DFT results

At the r2SCAN+SOC level, the Ba_La defect in AlPd4La [Cmmm] (sublattice concentration 1/6) shows a density of states within about 0.4 eV of the Fermi level of 0.322 states/eV per atom.